Task: estimate the HSE06 + one-dimensional multiphonon theory result for a F atom occupying a N lattice site in Ga1 N1 (spin-polarized, total moment 0 μB at charge state +2 and 1 μB at charge state +1) (remark: one charge is never the lowest (negative U); one vibration describes it poorly; from an extrapolated curve; near or past the s-wave limit, so it only shows fast capture; such values missed their lab check badly, and real capture can be far faster).
Answer: electron-capture cross section of the +2 charge state at 300 K, direct multiphonon process 3.3e-13 cm², electron-capture cross section of the +2 charge state at 150 K, direct multiphonon process 1.4e-13 cm², electron-capture cross section of the +2 charge state at 450 K, direct multiphonon process 4.6e-13 cm², C$_n$ (300 K, direct multiphonon capture, defect charge q = +2 before capture) 8.7e-06 cm³/s and thermal activation energy of σ$_n$ near 300 K, electron capture at q = +2 0.03 eV

Task: estimate the HSE06 (relaxed in HSE06) result for a-In-Ga-Zn-O (In:Ga:Zn = 10:1:1) containing an O_i defect (at a site where it rests at charge 0 as a peroxide ion, with O bonded to Ga at 1.86 Å, In at 2.40 Å, and O bonded to Zn at 2.19 Å, In at 2.20 Å, In at 2.22 Å) (remark: a learned potential made the glass; not checked against measurements, and a related check on crystals missed; the RPA puts such levels lower in energy; one site in one model).
Answer: (0/−2) defect level below the bottom of the conduction band 0.94 eV